[B3LYP-D4/C-PCM] the second transition state in the aqueous cleavage of the Al-N bond of AlCl2(H2O)-NHAl(OH)2(H2O) (a cluster model of AlN) by F⁻, 3 further explicit waters, etchant at 1 mol/L, a path on which the metal first binds the new group; at this point: Al-N breaks: Al–N_LG distance (LG: leaving group) = 3.061 Å, magnitude of the imaginary frequency ν‡ = 104 cm-1
[B3LYP-D4/C-PCM] Al(OH)₂(H₂O)-NHAl(OH)₂(H₂O) (solvent: water), unreacted, with the bond to be attacked shown as a dash: Al–N_LG distance (LG: leaving group) = 1.929 Å
[ωB97X-D3(BJ)] reactant complex of the gas-phase ligand exchange Hf(N(CH3)2)3Cp + Al(CH3)3 → Hf(N(CH3)2)2(CH3)Cp + Al(N(CH3)2)(CH3)2, spin singlet: Al–N distance (bond formed in the reaction) = 2.03 Å, Al-N Mayer bond order (bond formed by the reaction) = 0.48
[B3LYP-D4/C-PCM] transition state for hydrolysis of the Al-N bond of the Al(NH₂)₂(NH₃)-NHAl(NH₂)₂(NH₃) cluster model of AlN in water, 3 further explicit waters, in pure water, hydrolysis; at this point: Al-N breaks: Al–N_LG distance (LG: leaving group) = 2.856 Å, magnitude of the imaginary frequency ν‡ = 171 cm-1